Simulation summary

* rhombohedral NaNbO3 (R3c): r2SCAN theoretical density 4.55 g/cm3, energy relative to competing phases -51 meV atom⁻¹, cohesive energy 5.94 eV/atom [expt.: NaNbO3 (perovskite type): density = 4.556 g/cm³ (X-ray cell volume)]
* Li2Mg2HfSe5 (C2/m): r2SCAN ε∞ 6.97, frequency of the lowest-lying optical mode 9 cm⁻¹, maximum zone-center phonon frequency with LO-TO splitting 317 cm⁻¹, largest principal refractive index 2.69, largest principal component of the Born dynamical charge on hafnium 7.00 e
* LaIrGe (I41md): PBEsol with the coupling to phonons electronic specific heat coefficient γ 5.73 mJ/(mol K²)
* K2PtS2 (Immm): r²SCAN, of the electrons alone, at long wavelengths optical anisotropy Δn 0.847, refraction index 2.240
* rocksalt ThN: r2SCAN ρph(300 K) along the best-conducting direction (r2SCAN) 21.23 μΩ cm, maximum-to-minimum directional resistivity ratio from the r²SCAN functional 1, phonon contribution to the resistivity at 77 K (Ziman formula, r2SCAN meta-GGA) 2.64 μΩ cm, r2SCAN relative temperature coefficient of the electron-phonon resistivity, d(ln ρ)/dT, at 300 K 0.39 % per K, τ_Drude(300 K) 5.2 fs, r2SCAN plasma frequency 6.67 eV
* Hf2BCl2 (P-3m1): r²SCAN+rVV10 theoretical density 7.83 g/cm3, energy relative to competing phases -83 meV atom⁻¹, cohesive energy 6.08 eV/atom, Fermi-level density of states 0.20 per eV per atom
* ScGaAl2 (P4/mmm): PBE formation energy per atom -0.47 eV/atom
* HfTiNiRh5 (P4/mmm): PBEsol theoretical density 11.98 g/cm3, Fermi-level density of states 0.79 per eV per atom
* Li2TiAgB4 (P-6m2): r²SCAN+rVV10 formation energy per atom -0.53 eV/atom
* CsScPt4P2 (P4/mmm): r²SCAN+rVV10 calculated band gap 0.00 eV
* Li2PbSiO4 (Pmn21): r2SCAN ion-clamped dielectric constant (r²SCAN) 3.82
* ScRh4PtP (P4/mmm): r²SCAN, for the best-conducting or the mean polarisation first plasmon energy Ep (best-conducting or mean polarisation) 20.76 eV